the aqueous cleavage of the Si-O bond of Si-OH at a bridgehead of the cage Si(OSiH2O)3SiH (a cluster model of SiO2) by water (helped by H3PO4), 3 further explicit waters, etchant at 1 mol/L, associative path by ωB97M-V/C-PCM//B3LYP-D4 (remark: this method missed its lab check) -> Gibbs free energy of the reactant complex relative to the separated reactants at 25 °C 17.8 kJ mol⁻¹, first transition-state free energy referenced to the reactants at infinite separation (silicon–oxygen bond formation, 25 °C) 71.5 kJ mol⁻¹, Gibbs free energy of the intermediate (adduct) relative to the separated reactants at 25 °C 60.2 kJ mol⁻¹, ΔG(TS2, Si–O cleavage + 2 H transfers) vs. separated reactants at 25 °C 81.2 kJ mol⁻¹, G_rel of the product complex (25 °C, reference: infinitely separated reactants) 41.5 kJ mol⁻¹
GaN, sulfur-manganese pair (S_N–Mn_Ga), charge 0, spin 5/2, about Cs symmetry by DD-PBE0 on HSE06 geometries -> integrated spin density summed over all Ga sites 0.13 electrons, integrated spin density summed over all Mn sites 4.46 electrons, integrated spin density summed over all N sites 0.32 electrons, integrated spin density summed over all S sites 0.08 electrons
gaseous TeO(OH)2, name: dihydroxooxotellurium by binary-encounter-Bethe (BEB) theory on G0W0 levels//ωB97X-D3(BJ) (remark: this method missed its lab check) -> peak value of the total electron ionisation cross-section Q_ion 9.85 Å²
Ga7AlAs8 in F-43m, cubic, interstitial ruthenium atom (Ru_i), an ordered alloy by r2SCAN with HSE06 band edges (remark: a lower state may be missing) -> lower limit of the stable charge states 0.00 e